{"compound": "Al7N2P2Sb3", "space_group": "R3m", "method": "r²SCAN", "density of states within about 0.4 eV of the Fermi energy [states/eV per atom]": 0.118}
{"compound": "Pt₄HfSe₇Te₃", "space_group": "#156", "system": "on the lattice of HfSn4Se7Te3", "method": "LAK", "density of states within about 0.4 eV of the Fermi energy [states/eV per atom]": 0.240}
{"compound": "RhIrMn₃S₈", "space_group": "#8", "system": "at 4 GPa", "method": "GGA-PBEsol", "density of states within about 0.4 eV of the Fermi energy [states/eV per atom]": 0.497, "spin polarization near E_F [%]": -7.70, "largest single-site spin moment (m_max) [Bohr magnetons]": 3.734}
{"compound": "CoW₅Ta₆", "space_group": "#71", "method": "HISS", "density of states within about 0.4 eV of the Fermi energy [states/eV per atom]": 0.459}
{"compound": "Hg₃ZnMg₂Sr₂Si₄", "space_group": "#1", "method": "BEEF-vdW", "density of states within about 0.4 eV of the Fermi energy [states/eV per atom]": 0.196}
{"compound": "GaAl₂Zn₃Au₃Ti₃", "space_group": "#2", "system": "P-1 order with 56% unlike pairs", "method": "r²SCAN", "density of states within about 0.4 eV of the Fermi energy [states/eV per atom]": 0.550, "configurational energy relative to the ordered P1̄ structure containing 67% unlike pairs [meV/atom]": -1.200}
{"compound": "tetragonal Nb₅Ge₃", "system": "at 5 GPa", "method": "GGA-PBEsol", "density of states within about 0.4 eV of the Fermi energy [states/eV per atom]": 0.438}
{"compound": "Al₈N₄P₂SbAs", "space_group": "#8", "method": "GGA-PBEsol", "density of states within about 0.4 eV of the Fermi energy [states/eV per atom]": 0.172}
{"compound": "W₈Ta₂Zr", "space_group": "#12", "method": "r²SCAN", "density of states within about 0.4 eV of the Fermi energy [states/eV per atom]": 0.502, "Voigt–Reuss–Hill shear modulus [GPa]": 104.1, "E_Hill [GPa]": 275.9, "VRH Poisson's ratio": 0.325, "polycrystalline P-wave velocity [km s⁻¹]": 4.798, "polycrystalline transverse sound velocity [km s⁻¹]": 2.443}
{"compound": "Mo₃TaS₇Te", "space_group": "#156", "system": "+2.25% shear strain between [11-20] and [1-100]", "method": "r²SCAN+D3(BJ)", "density of states within about 0.4 eV of the Fermi energy [states/eV per atom]": 0.216, "strain energy per atom [meV/atom]": 2.357, "shear stress σ_s [GPa]": 1.756}
{"compound": "Co₅IrSc₆", "space_group": "#65", "system": "+4.5% uniaxial strain along [001]", "method": "HSE12s", "density of states within about 0.4 eV of the Fermi energy [states/eV per atom]": 0.414, "spin polarization near E_F [%]": -12.72}
{"compound": "PdCo₃Te₈", "space_group": "#12", "system": "+0.8% uniaxial strain along [010]", "method": "GGA-PBEsol", "density of states within about 0.4 eV of the Fermi energy [states/eV per atom]": 0.534, "strain energy per atom [meV/atom]": 0.326, "uniaxial stress (tension positive) [GPa]": 0.522}
{"compound": "GaCo₅C₂", "space_group": "#71", "system": "+1% biaxial strain in the (001) plane", "method": "r²SCAN", "remark": "doubtful: it relaxed to a cell whose proportions differ from the given one's by over 8%", "density of states within about 0.4 eV of the Fermi energy [states/eV per atom]": 0.624, "largest single-site spin moment (m_max) [Bohr magnetons]": 1.753, "strain energy per atom [meV/atom]": 1.459, "mean in-plane normal stress in the tension-positive convention [GPa]": 2.642}
{"compound": "La3GeS2", "space_group": "C2/m", "system": "C2/m order", "method": "HSE", "density of states within about 0.4 eV of the Fermi energy [states/eV per atom]": 0.267}
{"compound": "ordered Sc₂Te₀.₂₅Se₀.₇₅", "space_group": "#107", "method": "GGA-PBEsol", "density of states within about 0.4 eV of the Fermi energy [states/eV per atom]": 0.913}
{"compound": "Co₂₁Mn₂B₆", "space_group": "#225", "system": "+1.5% biaxial strain in the (001) plane", "method": "DFT-LDA", "density of states within about 0.4 eV of the Fermi energy [states/eV per atom]": 1.337, "spin polarization near E_F [%]": -11.29, "largest single-site spin moment (m_max) [Bohr magnetons]": 2.038}